With r2SCAN+U, we obtain for hexagonal VRaO3 (P6_3/mmc) an E_form of -2.8 eV per atom.

Calculations on monoclinic VMgLa2O6 (P2_1/c) with r2SCAN+U yield an E_form of -3.4 eV per atom.

Calculations on orthorhombic MnOHCl (Pnma) with r2SCAN+U+rVV10 yield an E_form of -1.6 eV per atom.

With GGA-PBE, we obtain for tetragonal Ti5ZrTe2 (P-4m2) an E_form of -0.3 eV per atom.

Calculations on hexagonal Co3H (P6_322) with r²SCAN yield an E_form of 0.1 eV per atom.

Calculations on monoclinic HgBiS2Cl (C2/m) with vdW-DF3-opt2 yield an E_form of -0.5 eV per atom.

With r2SCAN+rVV10, we obtain for hexagonal Sr2Ba2As2Te (P6_3/mmc) an E_form of -1.5 eV per atom.

Calculations on monoclinic Gd6C3Cl5 (C2/m) with GGA-PBE yield an E_form of -1.4 eV per atom.

Calculations on tetragonal TlI7 (P4/mbm) with r2SCAN+rVV10 yield an E_form of -0.2 eV per atom.

With r2SCAN+U, we obtain for monoclinic MnClF (P2_1/c) an E_form of -2.3 eV per atom.

Calculations on tetragonal AlTh2H4 (I4/mcm) with r2SCAN+D4 yield an E_form of -0.5 eV per atom.

Calculations on orthorhombic Pb2Zr5YSe (Amm2) with r²SCAN yield an E_form of -0.6 eV per atom.

With GGA-PBE, we obtain for monoclinic NbCuO3 (C2/m) an E_form of -2.0 eV per atom.

Calculations on monoclinic VCrI2Br2 (C2/c) with r2SCAN+U+rVV10 yield an E_form of -0.9 eV per atom.

Calculations on orthorhombic CoVH (Pmma) with r²SCAN yield an E_form of -0.1 eV per atom.

Calculations on Cr(NH3)2F3 (C2/m) with r2SCAN+rVV10 yield an E_form of -1.4 eV per atom.

With HSE, we obtain for orthorhombic ZnAgKO2 (Cmcm) an E_form of -0.9 eV per atom.

Experiment gives AgNO2 (Imm2) a formation enthalpy of -45 kJ/mol (orthorhombic, 298 K). Calculations on orthorhombic AgNO2 (Imm2) with r²SCAN yield an E_form of -0.1 eV per atom.

Calculations on tetragonal Cs3NbO6 (P-42m) with r²SCAN yield an E_form of -1.8 eV per atom.

Calculations on monoclinic TiAg2BaSe4 (P2/c) with GGA-PBEsol yield an E_form of -1.0 eV per atom.

With r²SCAN, we obtain for LuNiAl (P-62m) an E_form of -0.6 eV per atom.

Calculations on GeNb2O7 (C2/c) with GGA-PBEsol yield an E_form of -2.4 eV per atom.

With r²SCAN, we obtain for LuOF (P4/nmm) an E_form of -4.0 eV per atom.

Calculations on monoclinic VCoLa2O6 (P2_1/c) with r2SCAN+U yield an E_form of -3.0 eV per atom.